Calculated properties

PBEsol on HSE06 geometries predicts that a substitutional strontium impurity at the hafnium site next to a substitutional nitrogen impurity at the oxygen site in monoclinic HfO2 (P21/c) (charge +2, spin 1/2, on the O site with 3 Hf at a mean 2.08 Å, about C1 symmetry, nucleus: Hf with 7 O at 2.05 to 2.25 Å and 1 N at 2.91 Å, 2.91 Å from the atom with the most spin) (remark: the isotropic part lacks core polarization) has an isotropic hyperfine coupling constant of ¹⁷⁷Hf of 25.9 MHz and an axial part (A∥ − A_iso)/2 of the ¹⁷⁷Hf hyperfine tensor of 1.93 MHz.
LC-ωPBE-D3(BJ)/SMD//B3LYP-D4 gives the aqueous cleavage of the Cd-S bond of Cd(OH)(H2O)2-SH (a cluster model of CdS) by HBr (3 further explicit waters, etchant at 1 mol/L, its parts already together, a path on which the metal first binds the new group) (remark: this method missed its lab check; the metal has fewer neighbors than in many solids, so may react far more easily than its film; the metal may hold too few waters; ωB97M-V's barriers on metals are below measured ones) an effective activation Gibbs energy at 25 °C (maximum rise above the lowest preceding minimum, reactants included) of 56.2 kJ/mol and a log10 k (Eyring, per bond, k in s⁻¹, 25 °C, 1 M preassociated etchant) of 2.9.
HSE06 gives a substitutional zirconium impurity at the aluminum site next to a substitutional germanium impurity at the aluminum site in sapphire (Al2O3) (charge +1, spin 1/2, about C3 symmetry, nucleus: O with 1 Ge at 1.82 Å and 3 Al at 1.88 to 2.06 Å, 1.82 Å from the atom with the most spin, mean of 3 alike) (remark: this charge is never the stable one) a ¹⁷O Fermi contact term of -51.5 MHz, a uniaxial hyperfine constant b of the oxygen-17 nucleus (A∥ = a + 2b) of -9.10 MHz, a ¹⁷O quadrupole coupling constant of -4.05 MHz, a quadrupole asymmetry parameter of 0.74, a Voronoi spin population of the atom of 0.051 electrons and a s-projected spin magnetization within the atom's PAW sphere of 0.006 electrons.
HSE06 on r2SCAN geometries gives an O atom (bonded to 3 Ga; 2.75 Å from the defect) at interstitial H (charge +1; as a hydroxyl; nearest metals Ga at 2.4 Å, Ga at 2.4 Å, Ga at 2.5 Å, Ga at 2.5 Å and Ga at 2.6 Å) in non-crystalline Ga2O3 (remark: such values missed their lab check; a learned potential made the glass) a C_Q (e²qQ/h) of ¹⁷O of 5.51 MHz.
r2SCAN+rVV10 predicts that a single Ge adatom on bare ZrN(100) (remark: the program warned about an electronic state) has a nearest-neighbor N distance at the lowest-energy site of 1.99 Å, a Δz from the clean surface's topmost atom, at the most stable binding site of 1.76 Å, a Bader charge at the most stable site of -0.60 e and an absolute Hirshfeld spin moment of the adatom at its most stable site of 0.00 μB.
BEEF-vdW on rev-vdW-DF2 geometries gives an ordered monolayer of the thiol C11H24OS (R-SH → RS* + H*, R = 11-hydroxyundecyl, H* on a surface anion) on (-111) face of bare monoclinic ZrO2 (packing density 2.25 molecules/nm², 1 per supercell) (remark: this kind of calculation missed its lab check; such changes were mostly too negative) a ΔΦ (vacuum level shift, no band bending) of -1.18 eV.
binary-encounter-Bethe (BEB) theory on Hartree-Fock orbitals with an ωB97M-V threshold gives gaseous CoCp(CO)(py) (name: carbonyl(cyclopentadienyl)(pyridine)cobalt) (remark: not checked against measurements; a ground state's spin is unsure) a total electron ionization (EI) cross-section maximum of 27.8 Å² and an electron energy at the peak of the ionisation cross section of 81 eV.
r2SCAN+rVV10 gives a ferroelectric o-phase (Pca21) Hf0.5Zr0.5O2 (001) layer between two grounded Ta (110) contacts (8 cation planes thick, ordered alloy, bcc Ta strained to fit the film, abrupt single-domain model, polarization counted from cubic fluorite, polarized from bottom to top, with one O moved from the film's outermost layer into the electrode at the bottom interface, one per 79 Å², neutral cell) (remark: not checked against measurements) a Bader electron transfer ΔN (defect → bottom-electrode atoms) of -0.52, a Bader electron transfer ΔN (defect → top-electrode atoms) of -0.06, a net Bader charge of the moved O of -1.40 e and a penetration depth of the moved O into the electrode, measured from its first metal plane of 1.07 Å.
LAK on r2SCAN geometries predicts that a Zn atom (bonded to 4 O; 3.99 Å from the defect) at an O vacancy (charge 0; the missing O was bonded to 2 In and 1 Zn; nearest metals In at 2.0 Å, In at 2.1 Å, Zn at 2.6 Å, Zn at 2.8 Å and Zn at 3.4 Å) in amorphous In-Zn-O with In:Zn = 1:3 (remark: such values missed their lab check; a learned potential made the glass; it may ionize in a larger cell) has a ⁶⁷Zn NMR quadrupolar coupling parameter C_Q of 20.4 MHz.
PBEsol ΔSCF on r2SCAN+rVV10 geometries predicts that a Cl atom (bonded to 3 Ta of the surface) of reacted MoO2Cl2 (split into ClMo (on Ta), 2 × O (on Ta) and Cl (on Ta)) on bare θ-TaN(0001), ending in Ta (surface coverage 1.12 nm⁻²) (remark: its lab check passed, but had no case like this; the surface is metastable, as it has a lower form; other products may be lower) has a Cl 2p3/2 BE (vs. E_F, one-point calibration to experiment) of 200.19 eV.
LDA gives a 5-layer stack of InSe in AbbA CaaC AbbA BccB CaaC stacking (atomic planes listed from the bottom, A/B/C for anions and a/b/c for cations) (remark: not checked against measurements) an E_VBM − E_vac (top side) of -5.509 eV and a conduction band edge with respect to the vacuum level above the slab of -4.912 eV.
HSE06 predicts that C on Si's site near the interface of SiO2 on the polar faces of 4H-SiC (model 3) (1.6 Å into the 4H-SiC from interface 2, the C face, (000-1), of 4H-SiC against SiO2, at a site bonded to 4 C) (remark: one site in one model; a metastable level; this method missed its lab check) has a Franck–Condon level for +1 → 0 above the valence band top of 4H-SiC of 0.83 eV, an energy gained by relaxing the defect in charge state 0 from the geometry of charge state +1 of 0.69 eV and a mass-weighted structural difference between the equilibrium geometries in charge states +1 and 0 of 1.0 amu^½ Å.
a mean-field microkinetic model on rev-vdW-DF2 (worse than guessing on published processes) gives thermal ALD Rh on Rh(211), pulse sequence [RhCl(PF3)2]2 → H2 (doses: 10 Pa for 2 s then 100 Pa for 10 s, with 5 s purges) (remark: this model missed its lab check; every site acts as a step edge in the model; self-limited growth, with solid Rh2P favoured) a net Rh gain per ALD cycle at a substrate temperature of 300 °C of 3.0 atoms/nm².
transition-state theory on RPBE-D3(0) on r2SCAN+rVV10 geometries gives one Br atom interacting with a free-standing 1H-MoS2 monolayer containing one V_S on its top face (remark: not checked against measurements; bonds of the sheet break open; the atom probably desorbs more easily than it passes; rough, by a factor of ten or more; no tunnelling) a log10 of the rate of crossing the barrier through the sheet in s⁻¹, from where it lands from above, 25 °C of -122.1 and a log10 of the rate of crossing the barrier through the sheet in s⁻¹, from where it lands from above, 400 °C of -47.3.
RPBE//r2SCAN+rVV10 predicts that the reaction Br* + H* → HBr (ligand's removal by adsorbed hydrogen; following HBr → Br* + H*) on bare Pt(111) (1.07 nm² cell) (remark: not checked against measurements; its electronic state is in doubt; the products lie above the transition state; the saddle covers only part of the step; the saddle may be that of another motion) has an energy barrier of 0.16 eV and an energetic span δE, max(E_j − E_i) with state j after state i, desorption included of 0.68 eV.
HSE06 on r2SCAN+rVV10 geometries gives tetragonal (P42/nmc) Hf0.5Zr0.5O2 with Y on 12.5% of the cation sites and compensating vacancies on 3.12% of the O sites (clamped to the polar phase's (001) plane at +2% biaxial strain, in its own lowest orientation, one quasi-random Hf14Zr14Y4O62 cell) (remark: the same calculation in r2SCAN+rVV10 missed its lab check; the tetragonal cell is distorted, and is tetragonal only on average) a total energy relative to the ferroelectric orthorhombic (Pca2_1) film of 12.4 meV per formula unit.
r2SCAN+rVV10 predicts that MgCp2 adsorbed on bare GaN(10-10) (adsorbed without dissociation, 1.01/nm²) (remark: not checked against measurements; partly dissociated, with a bond stretched by over 18%) has an E_ads (negative for stable adsorption) of -3.05 eV.
HSE06 on r2SCAN+rVV10 geometries gives wurtzite-structure AlN containing 8.33 at.% boron and 8.33 at.% yttrium relative to total cations (σ = 0, Al40B4Y4N48 SQS (one configuration), lowest path found for P reversal of 48 f.u., no constraint on the path) (remark: not checked against measurements) a polarization switching barrier of 68.5 meV per formula unit.
HSE06 gives the V_N + 2F defect close to the interface of Si3N4 on the polar faces of GaN (a-Si3N4/GaN(0001) Ga-face, interface 1, 1.2 Å into the a-Si3N4) (remark: one site in one model; not checked against measurements) a reaction energy ΔE of passivation by atom exchange with F2 molecules, for a Fermi level in the middle of the GaN band gap (ΔE < 0 if exothermic) of -8.49 eV and a passivation reaction energy (negative if exothermic) from 2 HF, releasing H2 (Fermi level at mid-gap of GaN) of -2.68 eV.
r2SCAN with HSE06 band edges gives a silicon interstitial defect in luzonite-type AlAs4Ga3 (ordered alloy, under the most favorable growth conditions for the defect, Δμ_Si = 0 eV relative to the elemental phase) (remark: a lower state may be missing; not checked against measurements) a formation energy (charge +2, Fermi level at VBM) of 2.49 eV, a formation energy (charge +1, Fermi level at VBM) of 3.48 eV, a formation energy (charge 0, Fermi level at VBM) of 4.20 eV, a formation energy (charge -1, Fermi level at VBM) of 5.77 eV, a formation energy (charge -2, Fermi level at VBM) of 7.34 eV and a defect formation enthalpy with the Fermi energy at midgap of 4.17 eV.
DD-RSH-CAM predicts that a substitutional iodine impurity at the arsenic site in Al4AsSb3 (P-43m) (ordered alloy) has a distance between I and its nearest neighbor Al in the +1 charge state of 2.84 Å, an iodine displacement from the lattice site in the +1 charge state of 0.06 Å, a distance between I and its nearest neighbor Al in the 0 charge state of 2.84 Å and an iodine displacement from the lattice site in the 0 charge state of 0.07 Å.
r²SCAN gives an O atom (bonded to 4 In; 2.64 Å from the defect) at an O vacancy holding one H (charge +1; as H on metal; the missing O was bonded to 3 In and 1 Ga; nearest metals In at 2.1 Å, Ga at 2.2 Å, In at 2.2 Å, In at 2.5 Å and In at 3.4 Å) in amorphous In-Ga oxide (In:Ga = 3:1) (remark: such values missed their lab check; a learned potential made the glass) a C_Q (e²qQ/h) of ¹⁷O of 2.24 MHz and a η (EFG) of 0.73.
r²SCAN gives Si diffusion along the Σ11 (113)[1-10] symmetric tilt grain boundary in fcc Cu (remark: this method missed its lab check) an E_seg relative to the most stable bulk Cu site (negative = bound) of -0.07 eV.
DD-RSH-CAM gives a substitutional iron impurity at the silicon site in HfO4Si (I41/amd) (remark: this method missed its lab check on levels) a ZPL (h⁺ capture at q = -2) of 6.60 eV, a structural relaxation energy after a defect of charge -2 captures a hole of 1.04 eV, an average phonon energy for hole capture in charge state -2 of 91 meV, a Huang–Rhys factor S (lower bound, hole capture, q = -2) of 11.4, a classical barrier for nonradiative hole capture in charge state -2 of 7.45 eV and an emission maximum assuming radiative hole capture by a center of charge -2 of 5.56 eV.